We ran PBEsol on orthorhombic Ti$_{2}$CdPb [Pmmm] (under biaxial strain of +1.5% in the (001) plane) and found that its density of states within about 0.2 eV of the Fermi energy is 0.840 states/eV per atom, its average Fermi velocity is 3.128 10⁵ m/s, its energy relative to the unstrained structure is 4.755 meV per atom and its mean in-plane stress σ$_{∥}$ (positive = tensile) is 2.753 GPa.
When monoclinic Au$_{2}$Ni$_{3}$Sn$_{2}$ [C2/m] (-1.5% strain applied along the [001] axis) is calculated with revPBE, the density of states within about 0.2 eV of the Fermi energy is 0.703 states/eV per atom.